DFT results

Hg2VO3(AsO4) (No. 8) was studied in r²SCAN, where its nearest neighbours (As–O) equals 1.68 Å, its nearest neighbours (V–O) equals 1.69 Å and its nearest neighbours (Hg–O) equals 2.25 Å.
Within r²SCAN+rVV10, Fr2EuBr4 (No. 139) is found to have a mean Bader charge (Fr) of 0.87 e, a mean Bader charge (Eu) of 1.51 e and a mean Bader charge (Br) of -0.81 e.
Within r²SCAN, Sr2AgAu3Sn4 (No. 115) is found to have a states at the Fermi level per eV per atom of its element (Sr 4d) of 0.31, a states at the Fermi level per eV per atom of its element (Ag 4d) of 0.073, a states at the Fermi level per eV per atom of its element (Au 5d) of 0.095, a states at the Fermi level per eV per atom of its element (Sn 5s) of 0.065 and a states at the Fermi level per eV per atom of its element (Sn 5p) of 0.48.
Mg2ZnIn (No. 123) was studied in r²SCAN, where its width of hyperbolic range equals 0.00 eV and its mean interband ε2 from 800 to 2500 nm equals 19.
VMo15 (No. 65) was studied in r²SCAN, where its colour CIELAB (L*) equals 81, its colour CIELAB (a*) equals 1, its colour CIELAB (b*) equals 0.00 and its colour CIELAB (C*) equals 1.
Within r²SCAN, Ca2IrSi3 (No. 69) is found to have a mean Bader charge (Ca) of 1.43 e, a mean Bader charge (Ir) of -2.24 e and a mean Bader charge (Si) of -0.21 e.
Within r²SCAN, CaMnNiAs2 (No. 119) is found to have a shear modulus of 23.5 GPa, a Young's modulus of 62.2 GPa, a Poisson ratio of 0.32, a density of 5.58 g/cm³, a hydrostatic bulk modulus of 50.4 GPa and a universal anisotropy index of 2.1.
Within r²SCAN, Fe5Pd (No. 65) is found to have a log moment slope with log volume of 0.45 and a hydrostatic bulk modulus of 174 GPa.